compound & symmetry & case & theory & surface energy [J/m²] \\
\hline
ZrCuSi & Pnma & (001) surface, 10.8 Å film & r²SCAN & 2.39 \\